r2SCAN-D4//ωB97X-D3(BJ) run on gas-phase dissociative ionization e⁻ + MnCp(CO)(NH3) → Mn(CO)(NH3) + Cp⁺ + 2 e⁻ (remark: not checked against measurements; a ground state's spin is unsure) finished: thermodynamic energy threshold E_thr at 0 K = 11.83 eV
r2SCAN run on amorphous In-Ga oxide (In:Ga = 1:2), O atom (bonded to 1 In and 2 Ga; 2.52 Å from the defect) at an O vacancy holding one H (charge -1; as H on metal; the missing O was bonded to 1 In and 3 Ga; nearest metals Ga at 1.4 Å, Ga at 2.0 Å, Ga at 2.3 Å, In at 3.1 Å and Ga at 3.3 Å) (remark: not checked against measurements; a learned potential made the glass; metals trap two of the electrons, and in HSE06 such forms are almost never as stable as charge +1; without the cell's charged background, about 0.2 eV higher per unit of positive charge; with the core hole its sign may differ) finished: initial-state chemical shift of the O 1s binding energy from its mean in the defect-free film = 0.49 eV, defect-induced initial-state shift in the O 1s binding energy of the same atom = 0.39 eV
r2SCAN+rVV10 run on a single Mg adatom on Si(111), with one H on each top Si atom finished: dTS(ad–H), shortest, lowest-barrier hop = 3.21 Å, height above the topmost atom of the clean surface at the saddle point of the lowest-barrier hop = 2.61 Å, atoms-in-molecules (AIM) charge at the saddle point of the minimum-barrier hop = 0.06 e, adatom local spin magnetic moment, magnitude, by Hirshfeld analysis at the saddle of the minimum-barrier hop = 0.00 μB
r2SCAN run on cubic diamond (carbon), C–Ge complex (C_i–Ge_C), charge -2, Cs symmetry, local vibrational mode: the 2nd highest of 5 found about its light atoms (remark: the defect has a further local mode, which wasn't calculated) finished: ¹²C→¹³C isotope shift of the harmonic frequency for the defect's C atom = -37.1 cm-1
G0W0@r2SCAN + r2SCAN relaxation energies run on rhombohedral lanthanum aluminum oxide, Si incorporated on the O sublattice (SiO) (remark: r2SCAN misplaces the host's 4f levels; the host's gap may be too narrow; not converged with the cell's size; not checked against measurements) finished: (+2/0) thermodynamic transition level above the valence band edge = 3.86 eV
r2SCAN run on In-Zn-O in the amorphous phase (In:Zn at. ratio 1:1), In atom (bonded to 5 O; 3.39 Å from the defect) at interstitial H (charge -1; as H on metal; nearest metals In at 1.9 Å, Zn at 2.0 Å, In at 2.2 Å, In at 3.0 Å and In at 3.4 Å) (remark: such values missed their lab check, which had only other elements; a learned potential made the glass; usually not the lowest form at this charge; includes a lasting rearrangement of the glass) finished: indium-115 quadrupolar coupling C_Q = -158 MHz, asymmetry parameter of the nuclear quadrupole interaction = 0.56
HSE06 run on bixbyite indium sesquioxide, Mg–Ge complex (MgIn–GeIn), charge +1, spin 1/2, on the In site with 6 O at a mean 2.18 Å and the In site with 6 O at a mean 2.19 Å, about C1 symmetry, nucleus: In with 6 O at 2.11 to 2.29 Å, 2.29 Å from the atom with the most spin (remark: a lower, rearranged state exists) finished: ¹¹⁵In nuclear quadrupole coupling constant = 181 MHz, nuclear quadrupole coupling asymmetry η = 0.54, Voronoi atomic spin population ρ = -0.006 electrons, local s-channel spin population (PAW-sphere projection) = -0.003 electrons, atomic p spin population ρp (PAW sphere) = -0.005 electrons, integrated d spin density inside the atomic PAW sphere = -0.001 electrons
r2SCAN+rVV10 run on amorphous InGaZnO4 surface model (OH coverage = 6.9 nm⁻²), band of the bend of OH bonded to Ga and In (mixed with the Si-O stretch of OH bonded to Si; the lower in wavenumber of 2 such; one mode per cell) at the reacting site after the step O-SiH3* + H2O → O-SiH2(OH)* + H2 (earlier: SiH3(NiPr2) binds at O-H and loses NiPr2 as HNiPr2), simulation cell of 1.2 nm² (remark: such values missed their lab check in r2SCAN+rVV10; one small patch, and a learned potential made the glass; the product may have lower forms) finished: harmonic vibrational wavenumber ν̃ = 890 cm-1